{"compound": "Zr3Nb3N4O6", "space_group": "Amm2", "method": "r2SCAN", "lattice constant a [Å]": 10.52, "lattice constant b [Å]": 4.018, "lattice constant c [Å]": 10.31, "density [g/cm³]": 5.366, "mean distance to the nearest neighbour [Å]": 2.054}
{"compound": "WCr₄", "space_group": "I4/m, tetragonal", "method": "MACE-MPA-0 (machine-learned potential)", "remark": "without LO-TO splitting", "highest zone-center phonon frequency [cm⁻¹]": 314}
{"compound": "RhCo₂Pt₂Al₅", "space_group": "P4/mmm, tetragonal", "method": "r2SCAN", "volume [Å³ per atom]": 13}
{"compound": "Cd3Zn2STe4", "space_group": "Cm", "method": "r2SCAN", "elastic Debye temperature [K]": 195.6}
{"compound": "TiCo₄Cu₃", "space_group": "I4/mmm, tetragonal", "system": "at a pressure of 9 GPa", "method": "PBEsol", "density of states within about 0.2 eV of the Fermi level [states/eV per atom]": 1.192, "spin polarisation near the Fermi level [%]": -54.34, "largest spin moment on one atom [μB]": 1.112}
{"compound": "In₄N₂AsSb", "space_group": "P3m1, trigonal", "method": "MACE-MPA-0 (machine-learned potential)", "shear modulus (Hill average) [GPa]": 12.63, "Young's modulus (Hill average) [GPa]": 35.31, "elastic constant C11 [GPa]": 71.67, "elastic constant C12 [GPa]": 40.75, "elastic constant C13 [GPa]": 53.30, "elastic constant C33 [GPa]": 97.02}
{"compound": "LaVS₄", "space_group": "I4₁/a, tetragonal", "method": "optPBE-vdW", "bulk modulus [GPa]": 61}
{"compound": "CsCl-type TiRu", "system": "+1.5% uniaxial deformation along [111]", "method": "LDA", "density of states within about 0.2 eV of the Fermi level [states/eV per atom]": 0.262, "mean Fermi velocity [10⁵ m/s]": 7.086, "energy relative to the unstrained cell [meV/atom]": 2.289, "uniaxial stress, positive in tension [GPa]": 3.659}
{"compound": "MnRh2Al4", "space_group": "P4/mmm", "method": "PBEsol+DMFT", "computed band gap [eV]": 0.0}
{"compound": "Y₃CoZn₂Al₃", "space_group": "P6̄2m, hexagonal", "method": "PBEsol", "density of states within about 0.2 eV of the Fermi level [states/eV per atom]": 1.004}
{"compound": "V₅Ir", "space_group": "Cmmm, orthorhombic", "system": "(100) plane strained biaxially by +1.5%", "method": "r2SCAN", "lattice constant a [Å]": 4.227, "lattice constant b [Å]": 12.72, "lattice constant c [Å]": 3.003, "density [g/cm³]": 9.195, "mean distance to the nearest neighbour [Å]": 2.578, "shortest distance from V to its first shell of neighbours [Å]": 2.571}
{"compound": "Li₂HgSiSe₃Te", "space_group": "Cc, monoclinic", "method": "MACE-MPA-0 (machine-learned potential)", "transverse speed of sound in a polycrystal [km/s]": 1.580, "elastic Debye temperature [K]": 175.9}
{"compound": "FeAlSn", "space_group": "I4mm, tetragonal", "system": "(001) in-plane biaxial strain of +2.25%, no out-of-plane cell relaxation", "method": "LAK", "computed band gap [eV]": 0.0}
{"compound": "Sr₃Al₂Ge₂", "space_group": "Immm, orthorhombic", "method": "OFR2", "density of states within about 0.2 eV of the Fermi level [states/eV per atom]": 0.276}
{"compound": "Co₂Pb₃", "space_group": "P4̄c2, tetragonal", "method": "SevenNet-0 (machine-learned potential)", "formation energy [eV per atom]": 0.4}
{"compound": "Ca₂MnBr₆", "space_group": "R3̄, rhombohedral", "method": "rev-vdW-DF2", "elastic constant C44 [GPa]": 5.49, "largest spin moment on one atom [μB]": 4.401, "Poisson's ratio (Hill average)": 0.271}